First-principles data

| Compound | Space group | Functional | Remark | Result |
|---|---|---|---|---|
| cubic Cs2NaCmBr6 | Fm-3m | r2SCAN+rVV10 | the magnetic order is undecided | largest atomic magnetic moment 6.72 μ_B; magnetization 0.23 T; FM stabilisation energy against the most favourable competing order 0.0 meV per magnetic atom |
| orthorhombic CdPt2Eu2 | Immm | r²SCAN | - | compression modulus 79 GPa |
| tetragonal CuO | I41/acd | r²SCAN | - | net magnetization 0.00 μB per atom |
| tetragonal TaLiTeO6 | P-421m | r²SCAN | - | volume 11.5 Å³ per atom |